{"formula": "orthorhombic ScLiAlSn", "sg": "No. 47", "case": "in the unit cell of ScAgAlSn", "xc": "DFT (PBEsol)", "mean density of states in a window of roughly ±0.2 eV centred on EF [states/eV per atom]": 0.323, "average Fermi velocity [10⁵ m/s]": 6.395, "G_VRH [GPa]": 49.48, "Young's modulus (Voigt–Reuss–Hill average) [GPa]": 117.2, "isotropic Poisson ratio (VRH)": 0.184, "longitudinal acoustic velocity (polycrystalline average) [km/s]": 5.429}
{"formula": "hexagonal FePdS₂", "sg": "No. 187", "case": "in the unit cell of VPdS₂", "xc": "DFT (PBEsol)", "mean density of states in a window of roughly ±0.2 eV centred on EF [states/eV per atom]": 0.760, "average Fermi velocity [10⁵ m/s]": 2.911, "DOS spin polarization near EF [%]": -0.98, "G_VRH [GPa]": 44.31, "Young's modulus (Voigt–Reuss–Hill average) [GPa]": 114.8, "elastic stiffness constant C11 [GPa]": 128.8}
{"formula": "tetragonal PbMgPF", "sg": "No. 129", "xc": "rev-vdW-DF2", "average volume per atom [A^3/atom]": 19.8}
{"formula": "trigonal LaZrSbO₆", "sg": "No. 149", "xc": "SevenNet-l3i5 (machine-learned potential)", "remark": "without LO-TO splitting", "top zone-centre optical mode [cm⁻¹]": 620}